formula & symmetry & case & functional & result & experiment \\
\hline
GaHgNi & P4_2/mmc & - & r2SCAN & density 10.46 g/cm³; mean distance to the nearest neighbour 2.575 Å; lattice constant a 4.347 Å; lattice constant c 5.527 Å; mean distance from Hg to its 10 nearest neighbours 2.812 Å & - \\
Ge2LuMn2Ru2ScSi2 & P2 & superlattice period 2 + 2 & r2SCAN & density 7.558 g/cm³; mean distance to the nearest neighbour 2.520 Å; lattice constant a 5.556 Å; lattice constant b 11.14 Å; lattice constant c 5.900 Å; β of the conventional cell 118.1 ° & - \\
USTe & P4/nmm & - & PBEsol & density 9.397 g/cm³; mean distance to the nearest neighbour 2.854 Å; lattice constant a 4.268 Å; lattice constant c 7.715 Å; mean distance from S to its 4 nearest neighbours 2.680 Å & - \\
galena (PbS) & Fm-3m & - & PBEsol & density 7.731 g/cm³; mean distance to the nearest neighbour 2.951 Å; lattice constant a 5.902 Å; mean distance from S to its 6 nearest neighbours 2.951 Å & density = 7.6 g/cm³ (cubic, 298 K), a = 5.936 Å (halite, 298 K) \\
CoRhSiTi & Cmme & superlattice period 1 + 1 & PBEsol & density 7.944 g/cm³; mean distance to the nearest neighbour 2.528 Å; lattice constant a 5.455 Å; lattice constant b 6.702 Å; lattice constant c 5.439 Å; mean distance from Rh to its 12 nearest neighbours 2.632 Å & - \\
CaMgPb2Sr2 & P2_1/c & superlattice period 2 + 2 & r2SCAN & density 5.465 g/cm³; mean distance to the nearest neighbour 3.189 Å; lattice constant a 10.18 Å; lattice constant b 9.340 Å; lattice constant c 8.364 Å; β of the conventional cell 90.28 ° & - \\
As2Co2Ti & P-3m1 & - & r2SCAN & density 7.227 g/cm³; mean distance to the nearest neighbour 2.337 Å; lattice constant a 3.778 Å; lattice constant c 5.865 Å; mean distance from As to its 4 nearest neighbours 2.271 Å & - \\
CoMoNi3 & Cm & - & PBEsol & density 9.827 g/cm³; mean distance to the nearest neighbour 2.476 Å; lattice constant a 7.943 Å; lattice constant b 3.514 Å; lattice constant c 5.609 Å; β of the conventional cell 134.4 ° & - \\